- Ca₂Rh₃Sb [#166]: r²SCAN real part of the dielectric constant at a wavelength of 633 nm -9.5, ε2 at 633 nm 17
- TiPdPtGa [#119]: r²SCAN real part of the dielectric constant at a wavelength of 633 nm 4.7, ε2 at 633 nm 21
- PdAl₄Ge [#141]: r²SCAN real part of the dielectric constant at a wavelength of 633 nm 17, ε2 at 633 nm 34
- Y₄Mg₃Ru [#123]: r²SCAN real part of the dielectric constant at a wavelength of 633 nm -1.7, ε2 at 633 nm 15
- ordered ScSb₀.₅P₀.₅ [#166]: r²SCAN real part of the dielectric constant at a wavelength of 633 nm 8.2, ε2 at 633 nm 11
- Y₂Ir₄InSn₃ [#115]: r²SCAN real part of the dielectric constant at a wavelength of 633 nm 1.2, ε2 at 633 nm 16
- Mn₂CoZn [#99]: r²SCAN real part of the dielectric constant at a wavelength of 633 nm 3.2, ε2 at 633 nm 29
- TiPtAu [P4/nmm]: r²SCAN real part of the dielectric constant at a wavelength of 633 nm 17, ε2 at 633 nm 23